Calculations on the gas-phase ligand exchange MoF6 + SiH(CH3)3 → MoHF5 + SiF(CH3)3 with PW6B95-D3(BJ)//ωB97X-D3(BJ) (remark: not checked against measurements) yield a reaction enthalpy at 298 K of -39.6 kJ/mol. With r2SCAN+rVV10 on r2SCAN geometries, we obtain for an extra Sb atom in organosilicate glass (SiCOH) with CH2 as a quarter of its bridges (charge 0, mean over cells' lowest sites) (remark: not checked against measurements; the glass is a bond-switching model) a solution energy (against bulk Sb) of 1.92 eV and a solution energy (against a free Sb atom) of -0.87 eV. With optB88-vdW//rev-vdW-DF2, we obtain for the H-transfer step from adsorbed NHN to the Ru(10-11) surface, NHN* → N₂* + H* (remark: not checked against measurements) a reaction energy (each species adsorbed separately) of -0.27 eV. With PBEsol, we obtain for wurtzite GaN with Mg on 6.25% of the cation sites and compensating vacancies on 2.08% of the N sites (stress-free, one quasi-random Ga45Mg3N47 cell, uniform polarization reversal through the layered hexagonal structure) (remark: the same calculation in r2SCAN+rVV10 missed its lab check; real films switch at far lower fields) an intrinsic coercive field from the path's steepest slope (forward) of 39.4 MV/cm and an intrinsic coercive field from the path's steepest slope (backward) of 40.8 MV/cm. Calculations on gaseous BCl3(NCMe) (name: (acetonitrile)trichloroboron) with ωB97M-V//ωB97X-D3(BJ) yield a C 2p share of the extra electron's orbital in the relaxed anion of 41 %, a N 2p share of the extra electron's orbital in the relaxed anion of 31 %, a C 2s share of the extra electron's orbital in the relaxed anion of 11 %, a H 1s share of the extra electron's orbital in the relaxed anion of 5 %, a share of the extra electron's orbital in the relaxed anion that lies outside the free atoms' occupied shells of 8 % and a root-mean-square radius of the extra electron's orbital in the relaxed anion of 1.7 Å. With ωB97X-D3(BJ) (ωB97X-V for some structures), we obtain for the oxidative addition W(CO)₅(g) + Si₂H₆(g) → W(SiH₃)₂(CO)₅(g) an activation entropy at 298 K and 1 bar (from separated reactants, singlet path) of -156.8 J/(mol K) and a zero-point contribution to the activation enthalpy (from separated reactants, singlet path) of 4.1 kJ/mol. Calculations on the gas-phase reaction HfCp2Cl2 + cyclo[CH2SiH2CH2SiH2] → Hf(CH2SiH2CH2SiH2Cl)Cp2Cl (second reactant: a molecular model of a carbosilane ring of two Si; surface modeled: a low-k organosilicate) with r2SCAN-D4//ωB97X-D3(BJ) (remark: not checked against measurements; another of the model's groups binds in the highest saddle, which may lie too low) yield an activation enthalpy at 298 K (from separated reactants, singlet path) of 164.5 kJ/mol. Calculations on an O atom (bonded to 1 In, 1 Ga and 1 Zn at 1.82 to 2.10 Å) in a-InGaZnO₄ (low density, 5.53 g/cc) (pristine, quenched model 2) with LAK on r2SCAN geometries (remark: such values missed their lab check; a learned potential made the glass; the sign means little, as η is near 1) yield a quadrupole coupling C_Q of ¹⁷O of 4.67 MHz. With CCSD(T)//ωB97X-D3(BJ), we obtain for the gas-phase dissociative electron attachment e⁻ + EtPO3H2 → CH3CH2P(O)OH + OH⁻ (parent molecule: ethylphosphonic acid) (remark: not checked against measurements) a thermochemical threshold energy at 0 K of 3.37 eV. Calculations on the complex formed by Se at a substitutional site and O in an interstitial position (Se_Si–Oᵢ) in Si (silicon) (charge 0, atom: Si with 1 O at 1.61 Å, 2 Si at 2.32 Å and 1 Se at 2.43 Å, 1.6 Å from the defect) with HSE06 ΔSCF on r2SCAN geometries (remark: such values missed their lab check; one k-point can split like atoms by about 0.3 eV; the frozen core may make Si's shifts 10 to 20% too large) yield a core-level Si 2p binding-energy shift (relative to the perfect crystal) of 1.06 eV. With DD-RSH-CAM, we obtain for As on N's site in BN [F-43m] a zero phonon line (electron capture at charge +1) of 5.33 eV, a relaxation energy (electron capture at charge +1) of 0.73 eV, a mean phonon energy (electron capture at charge +1) of 137 meV, a lower bound on the Huang Rhys factor (electron capture at charge +1) of 5.3, a classical barrier to nonradiative capture (electron capture at charge +1) of 7.26 eV and an emission peak if radiative (electron capture at charge +1) of 4.60 eV. Calculations on Nb-doped InGaZnO₄ (R3m, 25% of In sites substituted, 3.1×10²¹ cm⁻³) (crystal with Ga and Zn in separate layers, periodic array of neutral dopants, at the undoped r2SCAN lattice, site symmetry 3m, no spin-orbit coupling) with r2SCAN (remark: not checked against measurements; another form is close in energy, and other methods may prefer it; dopant states pin the Fermi level, so the carrier count is an estimate) yield a shift of the valence band edge on doping (aligned at the host's cores) of 0.015 eV, a spectral weight kept by the valence band edge of 98 %, a share of the valence band edge on Nb of 0.1 %, a spin splitting of the valence band edge (minority minus majority) of 0.004 eV, a shift of the conduction band edge on doping (aligned at the host's cores) of 0.172 eV and a spectral weight kept by the conduction band edge of 88 %.